## unsaturated Ga bond with As_2O back-bonds near the interface of Al₂O₃ on cation-terminated In₀.₅Ga₀.₅As(001), 0.5 Å into the In0.5Ga0.5As from interface 2, the lower cation-terminated (001) face of In0.5Ga0.5As against Al2O3, total charge +1, reaction: Ga-H + H in a bond of the channel → bare Ga + H2
HISS results
remark: one path at one site in one model; the bonds that change differ from those named; not checked against measurements
energy of the initial structure minus the summed energies of a lone neutral dangling bond, a gas-phase H₂ molecule and a hole at the In₀.₅Ga₀.₅As VB maximum: -1.35 eV
energy of the transition state measured from the separated neutral dangling bond, H₂ gas molecule and hole at the top of the In₀.₅Ga₀.₅As valence band: -0.37 eV
E_final − [E(isolated DB⁰) + E(H₂, gas) + E(h⁺ at In₀.₅Ga₀.₅As VBM)]: -1.35 eV